Calculated properties

CeLiNa2Br6 in #14; r²SCAN+U; enthalpy of formation: -1.94 eV atom⁻¹
CuRh2Ti in #123; DFT-r2SCAN; shear modulus G: 88.8 GPa; modulus of elasticity: 235 GPa; negative ratio of transverse to axial strain: 0.32; density: 9.80 g/cm³; hydrostatic bulk modulus: 220 GPa; universal elastic anisotropy (A_U): 0.75